First-principles data

With GGA-PBEsol, we obtain for the AlCrTaC (11-20) surface (space group P-6m2) (thickness t = 6.0 Å) a surface energy σ of 2.91 J m⁻². With GGA-PBEsol, we obtain for the Co3Ti2Ge (10-10) surface (space group P63/mmc) (thickness t = 4.2 Å) a surface energy σ of 2.82 J m⁻². With GGA-PBEsol, we obtain for the (110) surface of ZrRuIrAl (space group F-43m) (4.4 Å film) a surface energy σ of 2.19 J m⁻². Calculations on the CdPb2Se3 (10-10) surface (space group P-3m1) (thickness t = 3.6 Å) with mBEEF (remark: doubtful: it includes the strain energy of another functional's geometry) yield a surface energy σ of 0.32 J m⁻². With EAM (force field), we obtain for the WTi (110) surface (space group Cmme) (thickness t = 6.4 Å) a surface energy σ of 2.19 J m⁻². Calculations on the (0001) surface of NiGeO3 (space group R-3) (9.1 Å film) with r²SCAN+rVV10 yield a surface energy σ of 1.25 J m⁻². With GGA-PBEsol, we obtain for the orthorhombic NiMnGe (010) surface (thickness t = 5.4 Å) a surface energy σ of 2.13 J m⁻². Calculations on the AlBaLiF6 (11-20) surface (space group P312) (thickness t = 5.1 Å) with vdW-DF-C09 (remark: doubtful: it includes the strain energy of another functional's geometry) yield a surface energy σ of 0.72 J m⁻². Calculations on the (11-20) surface of AuSnBi (space group P3m1) (4.2 Å film) with r²SCAN-L (remark: doubtful: it includes the strain energy of another functional's geometry) yield a surface energy σ of 0.43 J m⁻². Calculations on the RuCr2V3 (110) surface (space group P4/mmm) (thickness t = 8.2 Å) with r²SCAN yield a surface energy σ of 3.25 J m⁻². Calculations on the Sn4Pb2S3Se3 (110) surface (space group P2/m) (thickness t = 3.6 Å) with GGA-PBEsol yield a surface energy σ of 0.48 J m⁻². With optB88-vdW, we obtain for the AuCuCs2Cl6 (100) surface (space group I4/mmm) (thickness t = 10.7 Å) (remark: doubtful: it includes the strain energy of another functional's geometry) a surface energy σ of 0.26 J m⁻². Calculations on the NbRuO4 (100) surface (space group P-421m) (thickness t = 4.8 Å) with r²SCAN+D3(BJ) yield a surface energy σ of 1.69 J m⁻². Calculations on the (110) surface of Na2HgSe2 (space group I4/mmm) (9.0 Å film) with SCAN (remark: doubtful: it includes the strain energy of another functional's geometry) yield a surface energy σ of 0.18 J m⁻². Calculations on the (110) surface of MgYNiCu (space group F-43m) (4.6 Å film) with DFT-LDA (remark: doubtful: it includes the strain energy of another functional's geometry) yield a surface energy σ of 1.39 J m⁻². With r²SCAN+D3(BJ)-ATM, we obtain for the Sn2Pd4YMg (11-20) surface (space group R-3m) (thickness t = 4.6 Å) (remark: doubtful: it includes the strain energy of another functional's geometry) a surface energy σ of 1.16 J m⁻². With r²SCAN, we obtain for the (100) surface of Ni2CuAl (space group I-4m2) (3.6 Å film) a surface energy σ of 2.13 J m⁻². Calculations on the Hf2CN (100) surface (space group P4/nmm) (thickness t = 4.8 Å) with PET-OMAD-S (machine-learned potential) yield a surface energy σ of 3.51 J m⁻². Calculations on the (11-20) surface of InSnBr3 (space group R3c) (8.0 Å film) with GGA-PBEsol yield a surface energy σ of 0.10 J m⁻². With r²SCAN, we obtain for the Sn3Sb2As (110) surface (space group I4/mmm) (thickness t = 12.0 Å) a surface energy σ of 0.28 J m⁻². Calculations on the AlPt2Co3 (110) surface (space group P4/mmm) (thickness t = 7.6 Å) with MACE-MPA-0 (machine-learned potential) yield a surface energy σ of 1.96 J m⁻². Calculations on the RuY2Ca (110) surface (space group P4/mmm) (thickness t = 4.8 Å) with HISS (remark: doubtful: it includes the strain energy of another functional's geometry) yield a surface energy σ of 0.98 J m⁻². With r²SCAN, we obtain for the SrBaTe2 (11-20) surface (space group R3m) (thickness t = 11.7 Å) a surface energy σ of 0.54 J m⁻². With PBEsol+D3(BJ), we obtain for the ZnCaP (001) surface (space group C2/m) (thickness t = 12.5 Å) (remark: doubtful: it includes the strain energy of another functional's geometry) a surface energy σ of 0.85 J m⁻². With PET-OMat-S (machine-learned potential), we obtain for the Hg4CdSTe4 (100) surface (space group Imm2) (thickness t = 9.0 Å) a surface energy σ of 0.11 J m⁻². Calculations on the SnCuNb (010) surface (space group Pnma) (thickness t = 5.8 Å) with r²SCAN yield a surface energy σ of 1.63 J m⁻². With GGA-PBEsol, we obtain for the Zn4Rh2Y (100) surface (space group P42/mnm) (thickness t = 14.7 Å) a surface energy σ of 1.72 J m⁻². Calculations on the (100) surface of Ba2As (space group I4/mmm) (7.4 Å film) with HSE (remark: doubtful: it includes the strain energy of another functional's geometry) yield a surface energy σ of 0.37 J m⁻². Calculations on the (010) surface of CdZn2Te3 (space group Imm2) (6.6 Å film) with HSE yield a surface energy σ of 0.28 J m⁻². With GGA-PBEsol, we obtain for the scheelite-type RbO4I (001) surface (thickness t = 12.9 Å) a surface energy σ of 0.14 J m⁻². Calculations on the (110) surface of Ir3Co4Pt (space group P4mm) (7.5 Å film) with PET-OMat-S (machine-learned potential) yield a surface energy σ of 2.47 J m⁻². With GGA-PBEsol, we obtain for the (100) surface of Ca2MgRh2 (space group P4/mbm) (10.4 Å film) a surface energy σ of 1.19 J m⁻².